Simulation summary

r2SCAN+rVV10+SOC predicts that trigonal BaSi$_{2}$ ((10$\bar{1}$0) plane strained biaxially by +1.5%, remaining dimensions unchanged) has a D(E) averaged from about 0.2 eV below to about 0.2 eV above E$_{F}$ of 0.276 states/eV per atom, an average electron speed at the Fermi level of 5.599 10⁵ m/s, an E$_{strain}$ of 4.047 meV per atom and a mean in-plane normal stress in the tension-positive convention of 1.799 GPa.

HISS gives Pb1 Se1 Sn1 Te1 (Pmc2$_{1}$) a calculated E$_{gap}$ of 0.76 eV.